1. ordered YIn₁.₅Al₀.₅N₃ [Cm, monoclinic]: AM05 volume per atom 12.6 Å³ per atom